Computed values

Calculations on MnCoPtNi (Imma) with r2SCAN (remark: doubtful: it includes the strain energy of another functional's geometry) yield an energy of mixing from Co2PtNi and Mn2PtNi in the Cmmm structure of 28.90 meV/atom.